Calculated properties

amorphous oxide with a metal composition of In:Ga:Zn = 1:3:6, O atom (of a hydroxyl; neighbours Zn at 2.03 Å (which has 4 O), Zn at 2.11 Å (5 O), In at 2.28 Å (5 O); H at 1.002 Å; 1.0 Å from the defect) at interstitial H (charge +1; as a hydroxyl; nearest metals Zn at 2.4 Å, Zn at 2.5 Å, Zn at 2.7 Å, Ga at 2.9 Å and In at 2.9 Å) by HSE06 on r²SCAN geometries (remark: such values missed their lab check; a learned potential made the glass) => C_Q (e²qQ/h) of ¹⁷O -3.84 MHz, electric-field-gradient (EFG) asymmetry η 0.28
coincidence interface of B20 CoSi(001) with bcc Ta(110), matched at 6:15 surface cells, rotated by 1°, Ta strained by 2.7% and -3.2% by r²SCAN+rVV10 (remark: the same calculation in r2SCAN missed its lab check; an idealized interface; the interface was relaxed in a higher electronic state; its electronic or magnetic state is unsure) => adhesion energy 4.41 J m-2
amorphous Al₂O₃ surface with an OH density of 7.2 nm⁻², reaction AlMe3 → AlMe2* + Me* (AlMe3 = trimethylaluminium), 1.11 nm² cell by ωB97M-V//r²SCAN+rVV10 (remark: r2SCAN+rVV10 missed its lab check on barriers; one patch of a glass that a learned potential made; other bonds change too; the slab has a lower form) => TS energy relative to separated reactants -1.28 eV
α-quartz silicon(IV) oxide, C-on-Si substitution, net spin 1 μB at charge -1 and 0 μB at charge -2 by HISS (remark: it has rearranged away from the named sites; one charge is never the lowest (negative U); the same atoms are lower as another defect; such values missed their lab check) => emission bandwidth at 0 K for hole capture by a center of charge -2 0.77 eV